DFT results

Formula; System; Theory; Remark; Result
amorphous SiO2 with 4.1 OH/nm²; "reaction [C4H10O2Si]H* + Ru(EtCp)2 → [C4H10O2Si]Ru(EtCp)* + EtCpH (Ru(EtCp)2 = bis(ethylcyclopentadienyl)ruthenium) at a full inhibitor layer of butyltrihydroxysilane (bound by Si(nBu)(OH)3 + H* → SiC4H11O2* + H2O; 2.8 per nm²), 1.45 nm² cell, gas at 10 Pa"; transition-state theory on optB88-vdW//r2SCAN+rVV10; "not checked against measurements; one patch of a glass that a learned potential made; the slab has a lower form; with estimated vibrations"; "log10 of the net rate per site in s⁻¹, ignoring competing reactions (150 °C) -14.8; log10 of the net rate per site in s⁻¹, ignoring competing reactions (250 °C) -12.9; log10 of the net rate per site in s⁻¹, ignoring competing reactions (350 °C) -10.7"
bare W(110); "reaction BuPO3H2 → C4H10O3P* + H* (by C-H scission; BuPO3H2 = butylphosphonic acid), 1.13 nm² cell, gas at 10 Pa"; transition-state theory on rev-vdW-DF2//r2SCAN+rVV10; "this method missed its lab check on sticking probabilities; assumes that the H is carried off; with estimated vibrations"; "log10 of the net rate per site in s⁻¹, ignoring competing reactions (150 °C) 4.3; log10 of the net rate per site in s⁻¹, ignoring competing reactions (250 °C) 4.3; log10 of the net rate per site in s⁻¹, ignoring competing reactions (350 °C) 4.2; log10 of the net rate per site in s⁻¹, ignoring competing reactions (450 °C) 4.1"
clean amorphous Al2O3; reaction HfCl4 → HfCl3* + Cl*, 1.11 nm² cell, gas at 10 Pa; transition-state theory on HSE06-D3(BJ)//r2SCAN+rVV10; "r2SCAN+rVV10 missed its lab check on sticking probabilities; one patch of a glass that a learned potential made; the product can fall back, so it assumes a further step that takes 1 s"; "log10 of the net rate per site in s⁻¹, ignoring competing reactions (150 °C) 2.3; log10 of the net rate per site in s⁻¹, ignoring competing reactions (250 °C) 1.9; log10 of the net rate per site in s⁻¹, ignoring competing reactions (350 °C) 1.6; log10 of the net rate per site in s⁻¹, ignoring competing reactions (450 °C) 1.4"
bare ruthenium(0001); "reaction Ti(NMe2)4 → C8H23N4Ti* + H* (by C-H scission; Ti(NMe2)4 = tetrakis(dimethylamido)titanium) at a full inhibitor layer of (dimethylamino)trimethylsilane (bound by SiMe3(NMe2) → SiC5H14N* + ½ H2; 1.9 per nm²), less one molecule per cell,, 1.57 nm² cell, gas at 10 Pa"; transition-state theory on rev-vdW-DF2//r2SCAN+rVV10; "not checked against measurements; an unconfirmed saddle; the inhibitors move aside, over an unknown barrier; with estimated vibrations"; "log10 of the net rate per site in s⁻¹, ignoring competing reactions (150 °C) 4.2; log10 of the net rate per site in s⁻¹, ignoring competing reactions (250 °C) 4.2; log10 of the net rate per site in s⁻¹, ignoring competing reactions (350 °C) 4.1"